Simulation summary

Compound; Symmetry; Method; Result
BaSi5PN9; Cm; r2SCAN meta-GGA; high-frequency dielectric constant ε_∞ (r2SCAN) 4.20
MnPtF6; Fm-3m; r2SCAN meta-GGA; "largest atom-resolved magnetic moment 3.96 Bohr magnetons; saturation magnetic polarisation J_s 0.00 T; energy by which FM order is favored over the best competing order -37 meV per magnetic atom"
Sc2MoB4; Imm2; r2SCAN meta-GGA; atomic volume 10.8 Å^3/atom
NaF2(BF4); P-1; r2SCAN meta-GGA; "crystal density 2.33 g/cm3; cohesive energy E_c 3.94 eV atom⁻¹"